DFT results

Formula  Symmetry  Case  Functional  Remark  Result
tungsten disulfide (WS$_{2}$)  P6$_{3}$/mmc, no. 194  polytype 2H, shear plane (0001), shear direction [2$\bar{1}$$\bar{1}$0], other σ$_{ij}$ = 0  rev-vdW-DF2  -  true shear stress (at 8.8% shear strain) 0.65 GPa; true shear stress (at 10.5% shear strain) 0.55 GPa
acid hydrolysis of the Ge–O bond in GeF$_{3}$-OSiH$_{3}$ (a cluster model of SiGe oxide) with aqueous H$_{3}$O⁺  -  3 added explicit waters, c(etchant) = 1 mol/L, along the associative path  PBE0-D3(BJ)/SMD//B3LYP-D4  this method missed its lab check  Gibbs energy of the fifth transition state relative to the separated reactants (Ge-O breaks, 25 °C) 48.7 kJ/mol; Gibbs energy of the product complex relative to the separated reactants (25 °C) 4.9 kJ/mol
aqueous reaction of water with the AlAs model cluster Al(OH)$_{2}$(H$_{2}$O)-AsH$_{2}$ that breaks the Al–As bond  -  microsolvated by 3 additional waters, hydrolysis in pure water  ωB97M-V/C-PCM//B3LYP-D4  this method missed its lab check; includes the metal's uptake of water; the metal may hold too few waters  Gibbs energy of the reactant complex relative to the separated reactants (25 °C) -23.2 kJ/mol; Gibbs energy of the first transition state relative to the separated reactants (Al-As breaks, 25 °C) 18.4 kJ/mol; Gibbs energy of the intermediate relative to the separated reactants (with the bond broken and no new group other than water on the metal, 25 °C) 7.4 kJ/mol; Gibbs energy of the product complex relative to the separated reactants (25 °C) -79.7 kJ/mol
clean β-Si$_{3}$N$_{4}$(0001) surface  -  band of the symmetric C-H stretch of CH3 bonded to Si (one mode per cell) at the reacting site after the step SiMe3(NMe2) → SiMe3* + NMe2*, computational cell 1.5 nm² in area  r2SCAN+rVV10  not checked against measurements; the product may have lower forms  infrared intensity (per cell, field normal to the surface) 3.2 km/mol
bare Ru(0001) surface  -  surface Ru atom (bonded to 9 Ru, and to N of the adsorbate; 0.1 Å above the adsorbate-free surface's top heavy atom) beside intact adsorbed HNEtMe, adsorbed at a surface density of 0.99 × 10¹⁴ per cm²  r2SCAN on r2SCAN+rVV10 geometries  -  Bader charge of Ru (ground state) 0.10 e; Bader charge of Ru (with the core hole, counting its charge) -0.18 e
Si$_{0.5}$Ge$_{0.5}$(100)-2×1 with one H saturating the dangling bond of each dimer atom  -  etch step (*Ge)(*Si)(*SiH)Ge(OH) + H2O(g) + H2O(g) → (*Ge)(*Si)Ge(OH)2 + *SiH2 + H2O(g) (H2O breaking the Ge-Si dimer bond, with a second H2O as the proton's relay), bond cleavage at the Ge initially bound to O (1.81 Å), Si (2.40 Å), Si (2.48 Å) and Ge (2.45 Å), the broken bond being 2.48 Å long, 1.22 nm² cell  HSE06-D3(BJ)//r2SCAN+rVV10  not checked against measurements; one random arrangement of the alloy  co-adsorption energy of both molecules before reaction (negative if bound) -0.91 eV; reaction energy (from the separated reactants to the separated products) -0.26 eV; reaction energy (from the separated reactants to the adsorbed products, before desorption) -0.64 eV; desorption energy of the gaseous product 0.38 eV
atomic Br adsorbed on Al-terminated D023-ZrAl3(110)  -  -  r2SCAN+rVV10//rev-vdW-DF2  the same calculation in rev-vdW-DF2 missed its lab check on binding energies  harmonic free energy of adsorption at 10 Pa (200 °C) -2.73 eV; harmonic free energy of adsorption at 10 Pa (300 °C) -2.53 eV; harmonic free energy of adsorption at 10 Pa (400 °C) -2.32 eV
heterobilayer of SnSSe over SnS$_{2}$, stacked AbC CaB, with atomic planes S, Sn, Se from the bottom up in the upper layer  -  anion positions in capital letters, lowest plane first, strained to remove the lattice mismatch  HSE06-D3(BJ) on r2SCAN+rVV10 geometries  not checked against measurements; sensitive to the layer spacing, which this method didn't relax  energy relative to AbC AbC stacking 119.55 meV per unit cell
indium gallium oxide (amorphous, 2 In per 1 Ga)  -  O atom (bonded to 2 In and 2 Ga; to 1 In and 2 Ga without the defect; 3.30 Å from the defect) at an O vacancy with one H 2.8 Å away (charge -1; as H on metal; the missing O was bonded to 2 In and 2 Ga; the metals nearest to the vacant site are In at 1.8 Å, Ga at 1.9 Å, In at 2.2 Å, Ga at 2.5 Å and Ga at 3.6 Å)  HSE06 on r2SCAN geometries  such values missed their lab check; a learned potential made the glass; metals trap two of the electrons, and in HSE06 such forms are almost never as stable as charge +1; includes a lasting rearrangement of the glass  quadrupole coupling C_Q of ¹⁷O 2.03 MHz
bare Pt(111)  -  ordered monolayer of the alcohol C8H18O (R-OH → RO* + ½ H2, R = octyl), 3.75 molecules per nm², 1 per cell  optB88-vdW on rev-vdW-DF2 geometries  not checked against measurements; noisy by about 0.05 eV  work function of the uncoated surface 6.00 eV
a-Y$_{2}$Si$_{2}$O$_{7}$  -  reaction Si-O + HF → Si-F + H-O of one molecule with one Si-O bond, attack at the Si of one SiO4 unit, 1.67 Å bond taken as typical, leaving O shared by 2 Si with a bridging angle of 123°  r2SCAN on r2SCAN+rVV10 geometries  not checked against measurements; a learned potential made the glass; the search is unsure in glasses with a metal  energy of the molecule beside the bond before it reacts (relative to the free gas and the empty glass) -0.85 eV
cubic gallium arsenide  -  Os incorporated on the Ga sublattice, charge 0, spin 1/2, about C3v symmetry, nucleus: Os with 4 As at 2.38 to 2.40 Å, part of the defect and with the most spin  DD-PBE0 on HSE06 geometries  transition-metal guests' couplings missed their lab check; sensitive to the k-mesh; much of the isotropic part may be the PAW potential's error; the PAW potential made test molecules' isotropic parts too large; the orbital term is left out, and may be large; the isotropic part lacks core polarization  isotropic ¹⁸⁹Os hyperfine coupling a -66.4 MHz
initially bare MgO(100), with O replaced by 2 F at 8.5 per nm²  -  recoil ejection of MgF4 from the surface, kick along the outward normal to the group MgF4 as a whole with ligands that it shared with its neighbours, which has 1 Mg-O and 6 F-Mg bonds to the surface and whose Mg is outermost, 1.41 nm² cell at 0 K  r²SCAN  -  length of its Mg-O bond to the surface (before the kick) 2.04 Å; mean length of its F-Mg bonds to the surface (before the kick) 1.99 Å; mean Mg-F bond length within the group (before the kick) 2.00 Å; total Bader charge of the group (before the kick) -1.75 e; Bader charge of the kicked Mg (before the kick) 1.71 e; mean Bader charge of the Mg bonded to it (before the kick) 1.70 e
bcc iron  Im$\bar{3}$m, no. 229  Pd at a substitutional site  PBEsol  the same calculation in RPBE missed its lab check  relaxation volume 6.4 Å³; slope of the formation energy with tensile biaxial strain in the (110) plane -111 meV/%; slope of the formation energy with tensile strain under uniaxial stress along [100] -27 meV/%
SiH$_{2}$I$_{2}$ adsorbed on the mixed cobalt/silicon-terminated (100) face of CoSi already covered with 3.4 CH$_{2}$CHCH$_{2}$ species per square nanometer  -  slab area 1.17 × 10⁻¹⁴ cm² per cell  r2SCAN+rVV10//rev-vdW-DF2  the same calculation in rev-vdW-DF2 missed its lab check on clean surfaces; the layer rearranges into a higher form than its reference, and a lower one may exist; it may split as it lands; the slab's lower magnetic state isn't used  adsorption energy (negative if bound) -1.82 eV
WF$_{6}$ adsorbate on a (111) diamond face whose top carbon atoms each carry one hydrogen atom  -  undissociated, 1.14 molecules/nm²  RPBE-D3//r2SCAN+rVV10  not checked against measurements; the gap nearly closes, so it's sensitive to the cell and method  adsorption energy (negative if bound) -0.49 eV
H-covered 4H-SiC(000$\bar{1}$) with one adatom bound to each topmost C  -  etch step (*Si)CH3 → *SiH + CH2(g) (CH2 leaving; once the site has reacted with 2 H2), simulation box with 0.98 nm² in-plane area  rev-vdW-DF2//r2SCAN+rVV10  r2SCAN+rVV10 missed its lab check on desorption; may include the relief of strain in an etched pit; on the hexagonally stacked one of this polytype's two terraces  reaction energy (to the separated products) 4.61 eV
monoclinic HfO2  P21/c  interstitial Ni, net spin 0 μB at charge +2 and 1 μB at charge +1  r²SCAN  such energies were too low in their lab check  vertical emission energy if radiative (electron capture at charge +2) 1.32 eV; vertical photoionization energy (electron release from charge +1) 3.69 eV
hydroxylated α-Al2O3(0001), with 15.3 bridging OH per nm²  -  Al atom (in C3H7AlO; bonded to O, and to 3 O of the surface) of the adsorbed product of the step O-H* + O-AlMe(OiPr)* → (O)2Al(OiPr)* + CH4 (earlier: AlMe2(OiPr) monomer binds at O-H and loses Me as CH4), coverage 0.73 per nm²  r2SCAN+rVV10  the product may have lower forms  height above the adsorbate-free surface's top heavy atom 0.7 Å
gallium zinc oxide (amorphous, 1 Ga per 1 Zn)  -  Zn atom (neighbours O at 1.93, 1.99, 2.01 and 2.05 Å; nearest metal Zn at 3.16 Å; 2.34 Å from the defect) at interstitial H (charge +1; as a hydroxyl; nearest metals Zn at 2.3 Å, Ga at 2.6 Å, Ga at 2.6 Å, Zn at 2.6 Å and Zn at 2.7 Å)  r2SCAN ΔSCF  not checked against measurements; a learned potential made the glass; without the cell's charged background, about 0.2 eV higher per unit of positive charge  core-level Zn 2p binding-energy shift (relative to its element's mean in the defect-free film) 0.69 eV
single-layer WSe$_{2}$  -  one impact of a neutral 25 eV Xe atom, incident along the normal, aimed at a point 0.1 Å from the highest W atom, on a line that passes 1.84 Å from Se at the top and 1.87 Å from Se at the top, slab at 0 K  r2SCAN molecular dynamics  one trajectory, not a mean  kinetic energy of the atoms that stay (at the run's end, after 360 fs) 6.38 eV; gain in potential energy (at the run's end, after 360 fs) 13.31 eV; energy carried off by the damping that stands for the surrounding solid (at the run's end, after 360 fs) 1.39 eV
reaction Al(CH3)(Cp)* → Al(Cp)* + CH3* on Al-terminated Ni2Al3(10-11)  -  -  rev-vdW-DF2  this method puts whole depositions too far uphill  reaction energy (each species adsorbed separately) -0.36 eV
reaction Ni(CH3C(CH2)CH3)Cl* → NiCl* + CH3C(CH2)CH3* on Al-terminated NiAl(100)  -  -  rev-vdW-DF2  this method puts whole depositions too far uphill; a bond is so stretched that an adsorbate may be little more than its pieces  reaction energy (each species adsorbed separately) -0.22 eV
monoclinic zirconia  -  O vacancy paired with Ca incorporated on the Zr sublattice, charge -1, spin 1/2, on the O site with 3 Zr at a mean 2.09 Å, about C1 symmetry, nucleus: Zr with 7 O at 2.06 to 2.27 Å, 3.4 Å from the atom with the most spin  HSE06  hardly checked against measurements for such a metal; the orbital term is left out, and may be large; the isotropic part lacks core polarization  axial ⁹¹Zr hyperfine coupling b (A∥ = a + 2b) 0.45 MHz
Ni at the Ru(0001)/Ta-terminated WC-type TaN(0001) coincidence interface  -  solute on the most compressed Ru site, one per 1.01 nm², 16:13 cell match, 13.9° rotation, TaN strain 2.2% and 2.2%  r²SCAN  not checked against measurements; an idealized interface, with no sites tried inside the TaN  segregation energy from a substitutional site in bulk Ru (negative if bound) -0.20 eV
complex of one aluminum vacancy and 2 hydrogen atoms near the a-Al$_{2}$O$_{3}$/a-InGaZnO$_{4}$ interface  -  1.8 Å into the a-Al$_{2}$O$_{3}$ from interface 1  HSE06  one site in one model; includes a wider rearrangement of the stack; not checked against measurements  binding energy (positive if bound) relative to 2 free H atoms (Fermi level at mid-gap of amorphous InGaZnO4) 10.28 eV; binding energy (positive if bound) relative to 2 free H atoms (Fermi level at the CBM of amorphous InGaZnO4) 7.66 eV
bond-breaking step H$_{2}$O$_{2}$* → OOH* + hydrogen adatom on rhodium (111) with a preadsorbed PF$_{3}$ density of 3.0 nm⁻²  -  slab area 1.01 × 10⁻¹⁴ cm² per cell  optB88-vdW//rev-vdW-DF2  the same calculation in rev-vdW-DF2 missed its lab check on clean surfaces' barriers; any barrier to entering the layer is left out; only an estimate, as no saddle converged; further bonds break past the saddle  energy of the transition state relative to the gas-phase reactant -0.23 eV
a single In adatom at a close-packed step of W(110)  -  -  transition-state theory on r2SCAN+rVV10  this method missed its lab check on barriers; the slab's magnetism may be an artefact  rate per path of descending the step by a hop (25 °C) 6200 s⁻¹; rate per path of descending the step by a hop (100 °C) 330000 s⁻¹; rate per path of descending the step by a hop (250 °C) 3e+07 s⁻¹; rate per path of descending the step by a hop (400 °C) 3.7e+08 s⁻¹
Hf$_{0.25}$Zr$_{0.75}$O$_{2}$:Sr (Pca2₁, 6.25% cation-site substitution, 3.12% of O sites vacant for charge balance)  -  stress-free, Zr$_{23}$Hf$_{7}$Sr$_{2}$O$_{62}$ SQS supercell, one configuration  PBEsol  -  mean static permittivity (at fixed strain) 25.7; static permittivity along the long axis a (at fixed strain) 22.9; static permittivity along b (at fixed strain) 26.4; static permittivity along the polar axis c (at fixed strain) 27.9
indium zinc oxide (amorphous, 5 In per 1 Zn)  -  O atom (bonded to 4 In at 2.13 to 2.37 Å), quenched sample no. 7, free of defects  r2SCAN with semicore states  such values missed their lab check; a learned potential made the glass  quadrupole coupling C_Q of ¹⁷O 1.95 MHz
Ag/ML-MoS$_{2}$ (single adatom) at 1.5% biaxial tension  -  -  HSE06+D3(BJ)//r2SCAN+rVV10  the same calculation in r2SCAN+rVV10 missed its lab check on metal adatoms  adsorption energy from the free atom (negative if bound) -0.874 eV
the reaction cyclo[CCCHCHCH]* → CCHCHCHC* on Ir(100)  -  -  harmonic transition-state theory on r2SCAN+rVV10//rev-vdW-DF2  the same calculation in rev-vdW-DF2 missed its lab check on barriers  log10 of the forward rate constant in s⁻¹ (200 °C) 3.5; log10 of the forward rate constant in s⁻¹ (300 °C) 5.4; log10 of the forward rate constant in s⁻¹ (400 °C) 6.8; log10 of the backward rate constant in s⁻¹ (300 °C) 0.7